The (0001) surface plane of rhombohedral NbInO<sub>3</sub> (space group R-3, no. 148) was studied in r2SCAN, where its adsorption energy of O from the exchange-correlation functional chosen for this run equals 3.34 eV.